Computed values

* CaAu3 (space group Pmmn): r²SCAN N(EF) 0.32 per eV per atom
* CaYNi4Si4 (space group P4/mmm, #123): r²SCAN unscreened Drude ħω_p 4.82 eV, lowest-energy plasmon 17.28 eV, Q_LSP (−ε′/ε″) at 633 nm 0.37, solar absorptance of an opaque sample 40 %, daylight transmittance of a 10 nm film 44 %, width of the hyperbolic region 0.00 eV
* SrZn3 (space group Pnma, #62): r²SCAN ε2 at 3 eV excluding the intraband (Drude) term 7.2, ε2 at 5 eV excluding the intraband (Drude) term 3.8
* normal spinel magnesium aluminate: r²SCAN compression modulus 201 GPa [measured: bulk modulus 196.9 GPa (spinel, single crystal, 298 K, adiabatic)]